Computed values

Compound	Case	Theory	Remark	Average a-axis dynamical effective charge of gallium [e]	bb component of the Born effective charge tensor averaged over Ga sites [e]	Mean gallium Born dynamical charge along c [e]	Average a-axis dynamical effective charge of oxygen [e]	bb component of the Born effective charge tensor averaged over O sites [e]	Mean oxygen Born dynamical charge along c [e]
rocksalt MgO with 2 Ga_Mg and 2 Li_Mg per 16 f.u.	zero-stress geometry in P4/mmm, lowest-energy atomic arrangement found, axes chosen so that a_pc ≤ b_pc ≤ c_pc	PBEsol on r2SCAN+rVV10 geometries	not checked against measurements	3.42	2.88	2.88	-2.02	-1.98	-1.98